1. Hf2RuSi2 (space group C2/m), neutral Ru vacancy, 30-atom cell: HSE06 hybrid DFT mean density of states in a window of roughly ±0.4 eV centred on E$_F$ 0.349 states/eV per atom
2. hexagonal YScCSe (space group P6$_3$mc), neutral Y interstitial, 32-atom cell: DFT (PBEsol) mean density of states in a window of roughly ±0.4 eV centred on E$_F$ 0.267 states/eV per atom
3. tetragonal Ba$_2$SrRuO$_6$ (space group I4/m): HSE06 hybrid DFT (remark: not the ground state) mean density of states in a window of roughly ±0.4 eV centred on E$_F$ 0.046 states/eV per atom, spin polarization near the Fermi level 90.51 %, maximum spin magnetic moment on a single atom 1.178 Bohr magnetons
4. rhombohedral Hf$_2$Se$_3$ (space group R$\bar{3}$): SCAN mean density of states in a window of roughly ±0.4 eV centred on E$_F$ 0.389 states/eV per atom
5. orthorhombic Ba$_2$CuO$_3$ (space group Immm), Nb on the Cu site, 1 in 5: r2SCAN meta-GGA mean density of states in a window of roughly ±0.4 eV centred on E$_F$ 0.157 states/eV per atom
6. monoclinic NbWPd$_2$Si$_2$ (space group P2$_1$/m): r2SCAN meta-GGA mean density of states in a window of roughly ±0.4 eV centred on E$_F$ 0.438 states/eV per atom
7. D022 TaAl3 (space group I4/mmm), Zr substituting for Ta, 20% Zr: r2SCAN meta-GGA mean density of states in a window of roughly ±0.4 eV centred on E$_F$ 0.207 states/eV per atom
8. La2YSb2 (space group P4/mbm), neutral La vacancy, 30-atom cell: HSE06 hybrid DFT mean density of states in a window of roughly ±0.4 eV centred on E$_F$ 0.587 states/eV per atom